Calculated properties

- cubic BaF2 (#225), cleavage along the (100) plane, fluorite structure, the atoms of one plane divided between the two faces, both surfaces F-terminated: PBEsol on rescaled r²SCAN geometries (remark: not checked against measurements; this cut was chosen for its relaxed work, and a flat one may break fewer bonds) rigid W_sep (both faces together, unrelaxed) 1.895 J/m^2, σ_max of the rigid traction–separation curve (estimated at the r²SCAN peak position) 12.0 GPa
- cubic Al2MgO4 (#227), cleavage along the (111) plane, spinel, separation between atomic planes spaced 0.58 Å, one face terminated by Mg, the other by Al: r²SCAN+rVV10 on r²SCAN geometries (remark: not checked against measurements; may depend on the slab's thickness) rigid W_sep (both faces together, unrelaxed) 7.33 J/m^2
- tetragonal TiO2 (#136), cleavage along the (001) plane, rutile form, two Ti–O-terminated surfaces, layer spacing at the cut 1.48 Å before cleavage: PBEsol on rescaled r²SCAN geometries (remark: not checked against measurements) rigid W_sep (both faces together, unrelaxed) 5.13 J/m^2, σ_max of the rigid traction–separation curve (estimated at the r²SCAN peak position) 38.8 GPa